LDA on r²SCAN+rVV10 geometries gives a free-standing (001) film of 6 cation layers cut from polar orthorhombic (Pca21) Hf0.5Zr0.5O2 (polar axis c, Hf and Zr in alternate planes, 1×2 cell, with 2 × (OH⁻ added on the positive face and H⁺ added on the negative face), doped with 1 Be for Hf and 1 O vacancy per 53 Å² cell, dopants in the outermost cation layer at the polarization's negative face) (remark: not checked against measurements; includes a lasting rearrangement of the host) a Be solution energy with wurtzite BeO as the Be source and monoclinic HfO2 as the sink of 0.205 eV per Be.